{"formula": "Te2SeO7", "sg": "Pmn21", "case": "atomically thin sheet, N = 2 layers", "xc": "HSE06+D3(BJ)", "IP [eV]": 9.07}
{"formula": "Zr2N2O", "sg": "I4/mmm", "case": "(101) surface, 7.5 Å film", "xc": "DFT-HSE06", "calculated energy band gap [eV]": 3.39}
{"formula": "CoC14N2H18O5", "sg": "Pm", "case": "phosphorus dopant on an oxygen site (PO) (site 1 of 5), sublattice concentration 1/5", "xc": "DFT-HSE06", "calculated energy gap between occupied and unoccupied states [eV]": 1.978, "total magnetic moment per cell [μ_B]": 2, "largest on-site spin moment [μ_B]": 2.341}
{"formula": "KMnSbI6", "sg": "P312", "case": "(11-20) slab, 3.8 Å thick", "xc": "DFT-r2SCAN", "remark": "doubtful: a label or description may not fit the structure that was computed", "calculated energy band gap [eV]": 1.67}
{"formula": "Ti2Ni", "sg": "Fd-3m", "case": "Ge substituting for Ni, 1 in 8", "xc": "r2SCAN+rVV10", "mean density of states in a window of roughly ±0.4 eV centred on EF [states/eV per atom]": 1.155}
{"formula": "RuWO5", "sg": "Pmma", "case": "(100) surface, 5.8 Å film", "xc": "HSE03", "workfunction [eV]": 4.77}
{"formula": "CdZn3Te4", "sg": "R3m", "case": "neutral tellurium vacancy (VTe) (site 1 of 4), 32-atom supercell, referenced to the pure elements", "xc": "AM05", "remark": "doubtful: it includes the strain energy of another functional's geometry", "ΔEf [eV]": 2.86}
{"formula": "Y2Pd2In", "sg": "P4/mbm", "case": "(100) slab, 11.5 Å thick", "xc": "PET-OMat-S (machine-learned potential)", "γ_surf [J/m2]": 1.16}